First-principles data

greenockite (CdS), pressurized to 1 GPa by PBE (remark: doubtful) => orientationally averaged electronic relative permittivity εr,∞ 6.126, directionally averaged long-wavelength refractive index 2.475; vs experiment: CdS (P63mc) at ambient pressure: electronic permittivity = 5.2, refractive index = 2.44 (single crystal, at 633 nm, light polarisation listed as parallel, [100] acoustic wave)
AlGaCu2O4 [P2/m, monoclinic], with the lattice vectors of Cu2InAlO4 by PBEsol (remark: doubtful) => orientationally averaged electronic relative permittivity εr,∞ 5.563, directionally averaged long-wavelength refractive index 2.359
ZnCd5S6 [P3m1, trigonal], +1% (0001) biaxial strain by PBEsol (remark: doubtful) => orientationally averaged electronic relative permittivity εr,∞ 6.254, directionally averaged long-wavelength refractive index 2.501
ZnMgTe2 [P-4m2, tetragonal] by r2SCAN => orientationally averaged electronic relative permittivity εr,∞ 6.257, directionally averaged long-wavelength refractive index 2.501